Simulation summary

cubic C(001) slab (space group #206), 6.7-Å-thick slab passivated with hydrogen by HSE06@PBE => theoretical smallest direct gap 3.376 eV; vs experiment: bulk C (diamond, Fd-3m): smallest direct gap 7.4 eV (298 K)
diamond cubic Si (space group #227) by rev-vdW-DF2 => theoretical smallest direct gap 2.661 eV; vs experiment: smallest direct gap 3.48 eV